Computed values

formula; system; method; remark; result
CHCHCHCHCHCHCHC on Al-terminated θ-CuAl2(001); -; rev-vdW-DF2; -; "closest C(ads)–Al(surf) contact 2.00 Å; longest intra-adsorbate C-C bond length 1.52 Å"
Al-terminated RuAl(100) slab with adsorbed cyclo[CCCHCHCHCH]; -; rev-vdW-DF2; -; "closest C(ads)–Al(surf) contact 2.00 Å; longest intra-adsorbate C-C bond length 1.43 Å"
CH3CHCH* on Al-terminated Al3Ta(110); -; rev-vdW-DF2; -; "closest C(ads)–Al(surf) contact 2.04 Å; carbon–hydrogen bond length in the adsorbate 1.10 Å; longest intra-adsorbate C-C bond length 1.50 Å"
ZnEt2 adsorbed on bare AlN(10-10); 0.59 intact molecules per nm²; r2SCAN+rVV10; at best metastable, as a reacted form is lower in r2SCAN+rVV10; "shortest bond length between an C atom of the adsorbate and an Al atom of the surface 2.13 Å; shortest bond length between an Zn atom of the adsorbate and an N atom of the surface 1.96 Å; largest change in Zn-C bond length on adsorption 0.229 Å; largest change in C-H bond length on adsorption 0.018 Å"
COH* on Al-terminated Al3Ti(110); -; rev-vdW-DF2; -; "closest C(ads)–Al(surf) contact 2.04 Å; closest C(ads)–Ti(surf) contact 2.06 Å; carbon–oxygen bond length in the adsorbate 1.38 Å; oxygen–hydrogen bond length in the adsorbate 0.99 Å"
CF2 on an a-Al2O3 slab with a surface density of 7.2 F per nm²; 0.90 intact molecules per nm²; r2SCAN+rVV10; "one small patch, and a learned potential made the glass; the surface is metastable, as it has a lower form; at best metastable, as a reacted form is lower in r2SCAN+rVV10"; "shortest bond length between an C atom of the adsorbate and an Al atom of the surface 2.14 Å; largest change in C-F bond length on adsorption -0.029 Å"
CH2NH adsorbed on Al-terminated γ-TiAl(110); -; rev-vdW-DF2; -; "closest C(ads)–Al(surf) contact 2.17 Å; closest C(ads)–Ti(surf) contact 2.40 Å; closest H(ads)–Ti(surf) contact 2.04 Å; closest N(ads)–Al(surf) contact 1.92 Å; closest N(ads)–Ti(surf) contact 2.18 Å; largest C-H bond length inside the adsorbate 1.15 Å"
cyclo[CCCHCHCH](ads) on IrAl(110), Al/Ir-terminated; -; rev-vdW-DF2; -; "closest C(ads)–Al(surf) contact 2.09 Å; closest C(ads)–Ir(surf) contact 2.12 Å; longest intra-adsorbate C-C bond length 1.52 Å; carbon–hydrogen bond length in the adsorbate 1.09 Å"
CF3 adsorbed at the bare (110) facet of NiAl; 1.08 intact molecules per nm²; rev-vdW-DF2; at best metastable, as a reacted form is lower in r2SCAN+rVV10; shortest bond length between an C atom of the adsorbate and an Al atom of the surface 2.09 Å
AlH2(Me-amd) adsorbed on Al/Sc-terminated Al3Sc(111); Me-amd: N,N'-dimethylacetamidinate; rev-vdW-DF2; some starts fell apart, so it may be short-lived; "closest C(ads)–Al(surf) contact 2.10 Å; largest Al-N bond length inside the adsorbate 2.27 Å; largest C-N bond length inside the adsorbate 1.52 Å; intramolecular C–C bond length of the adsorbed species 1.52 Å; largest Al-H bond length inside the adsorbate 1.69 Å"
CH2C adsorbed on the Al/Rh termination of RhAl(110); -; rev-vdW-DF2; -; "closest C(ads)–Al(surf) contact 1.96 Å; closest C(ads)–Rh(surf) contact 2.08 Å; intramolecular C–C bond length of the adsorbed species 1.39 Å; carbon–hydrogen bond length in the adsorbate 1.10 Å"